Simulation summary

Crystal, Space group, Method, Remark, Formation energy per atom [eV/atom]
Cd4HgS5, I-4m2, MS1, doubtful: it includes the strain energy of another functional's geometry, -0.54
Ti4VPd3, P4/mmm, r2SCAN-L, -, -0.36
NbSSe3Ta, No. 156, LDA, doubtful: it includes the strain energy of another functional's geometry, -0.94
Au2In3Sb, No. 115, LDA, -, -0.19
spinel MgSc2Se4, -, PBEsol, -, -1.57
BaGe2O6Sr, No. 225, r2SCAN, -, -2.36
Zn3PtGa4, P4/mmm, optB88-vdW, doubtful: it includes the strain energy of another functional's geometry, -0.03
Sr3PdAs4, Immm, BEEF-vdW, -, -0.89
In5Ga2Sb3As4, R3m, r2SCAN, -, -0.29
OTe3Zn4, No. 215, SevenNet-0 (machine-learned potential), -, -0.56
AlGeLa2, No. 38, MS0, -, -0.70
Al2InN4Y, No. 82, LDA, -, -1.26
AlGa3SrY, No. 160, vdW-DF2, -, -0.34
Ga2MgN4Sn, No. 121, r2SCAN, -, -0.53
ordered AlP0.6As0.4, No. 44, SCAN, doubtful: it includes the strain energy of another functional's geometry, -0.69
TaGe2, Fddd, GAM, doubtful: it relaxed to a cell whose proportions differ from the given one's by over 8%, -0.32
Fe2NaO4Tl, No. 5, PBEsol, -, -1.13
Ag2HgSiS2Se2, Fmm2, SCAN, doubtful: it includes the strain energy of another functional's geometry, -0.33
As3B2Ga2N, No. 8, HSE06, -, 0.10
AlGa2MoSc2, No. 12, HSE06, -, -0.52
AuCu2InSn8, No. 139, LDA, doubtful: it includes the strain energy of another functional's geometry, 0.02
GeTaV, No. 74, rVV10, doubtful: it includes the strain energy of another functional's geometry, -0.16
T-NbO4Y, -, HSE06, -, -3.37
CaS5Se3Zn7, No. 156, AM05, doubtful: it includes the strain energy of another functional's geometry, -0.80
MgPd5Al4, P4/mmm, r2SCAN, -, -0.88
Na2PdO3, C2/m, LDA, -, -1.43
Ag2Cs2S4Ti, No. 21, PBEsol, -, -1.06
AlIn2O6Sc, No. 12, HSE06, -, -2.41
SrPdAs, P63/mmc, GAM, -, -0.62
Ga4In2PSb5, No. 156, SG4, -, -0.03
Cd3Pd3Zn2, No. 71, PET-MAD-S 1.6 (machine-learned potential), -, -0.38
As2CdSn2, No. 166, PBEsol, -, -0.07